First-principles data

r²SCAN+rVV10 run on P63/mmc Zn(0001) on R-3c InF3(0001) finished: shortest film–substrate distance = 2.00 Å, dipole potential step across the interface = -1.44 eV
r²SCAN+rVV10 with HSE06 band edges run on Sc2Si2O7(111) (thortveitite type) with a Re(0001) overlayer finished: electron barrier height = 2.25 eV
r²SCAN+rVV10 run on Fd-3m LaRu2(100) on P63mc GaN(11-20) finished: shortest film–substrate distance = 1.95 Å, dipole potential step across the interface = -1.48 eV
r2SCAN meta-GGA run on WTi2Hf (Fm-3m, No. 225) finished: largest atomic magnetic moment = 0.59 μ_B, μ_0M = 0.31 T, magnitude of the spin polarisation P at the Fermi energy = 12 %, lowest energy among non-FM spin configurations, referenced to FM = 4.8 meV per magnetic atom
r²SCAN+rVV10 run on Fm-3m NaCl(110) on P63mc GaN(11-20) finished: ideal work of separation (W_sep) = 0.613 J m-2, shortest film–substrate distance = 2.26 Å, dipole potential step across the interface = -1.65 eV
r²SCAN+rVV10 with HSE06 band edges run on NaBr(100) on AgGaSe2(110), coincidence cell 2 finished: valence-band offset (NaBr minus AgGaSe2) = -1.81 eV, conduction-band offset (NaBr minus AgGaSe2) = 2.13 eV
r²SCAN+rVV10 run on Cd(0001)/K2Te(111) junction (remark: this method failed a lab check: work of separation) finished: ideal work of separation (W_sep) = 0.423 J m-2
r²SCAN+rVV10 run on Al2Hf6O (Fm-3m, No. 225), partner: Mg(0001) finished: interfacial adhesion work W_adh with Mg(0001) at the r²SCAN+rVV10 level = 2.21 J m-2